DFT results

Calculations on gas-phase SiF2 fragmenting into SiF and atomic fluorine with r2SCAN-D4//ωB97X-D3(BJ) (remark: not checked against measurements) yield a bond dissociation energy D_0 of 6.52 eV.

With G₀W₀@r2SCAN + r2SCAN relaxation energies, we obtain for phosphorus in an interstitial position in ZB GaAs (remark: a lower state may be missing; spin-orbit coupling matters here, and is left out; a charge may not be stable; not converged with the cell's size; not checked against measurements) a donor level (+1/0) above E_v of 1.00 eV and an acceptor level (0/−1) above E_v of 1.03 eV.

Calculations on a complex of carbon on the oxygen site and carbon on the oxygen site in monoclinic HfO2 [No. 14] (charge -2, on the O site with 4 Hf at 2.14 to 2.25 Å and the O site with 3 Hf at 2.04 to 2.14 Å, atom: Hf with 5 O at 2.03 to 2.48 Å and 2 C at 2.11 to 2.17 Å, 2.1 Å from the defect) with r2SCAN ΔSCF (remark: such values missed their lab check, which had only other elements; the frozen core may make Hf's shifts 10 to 20% too large) yield a Hf 4f core-level shift (CLS) referenced to the ideal bulk crystal of -2.05 eV, a Hf 4f initial-state CLS vs. defect-free bulk of -1.62 eV and a core-hole screening component of the hafnium 4f XPS chemical shift vs. the defect-free crystal of -0.43 eV.

With r2SCAN+rVV10, we obtain for one Al atom on free-standing pristine graphene (where it lands) a Bader partial charge of aluminum of 0.84 e and a shortest Al–C distance d_min of 2.53 angstrom.

With HSE06 hybrid DFT, we obtain for F on C's site in C [Fd-3m] (charge -2, spin 1/2, about Cs symmetry, nucleus: C with 3 C at 1.46 to 1.48 Å, with the most spin) a principal ¹³C hyperfine coupling constant of smallest magnitude of 99.8 MHz, a principal ¹³C hyperfine coupling constant of intermediate magnitude of 100 MHz, a principal ¹³C hyperfine coupling constant of largest magnitude of 307 MHz and a core-polarization contribution to the ¹³C isotropic hyperfine coupling constant of -81.9 MHz.

With PBEsol + Boltzmann transport with electron-phonon scattering, we obtain for CsCl-type RhMg (remark: the same calculation in r2SCAN missed its lab check) a ρ_ph(295 K) of 4.98 μΩ·cm and an electron mean free path λ at 295 K, from the ρλ product and the phonon-limited resistivity of 15.3 nm.

Calculations on the gas-phase dissociation IrCp(CO)(NH3)⁺ → IrCp(NH3) + CO⁺ with ωB97M-V//ωB97X-D3(BJ) (remark: not checked against measurements) yield a dissociation energy D_0 of 10.90 eV.

Calculations on H⁺ elimination from SbH3⁺ in vacuum to yield SbH2 with ωB97M-V//ωB97X-D3(BJ) (remark: not checked against measurements) yield a dissociation energy D_0 of 6.96 eV.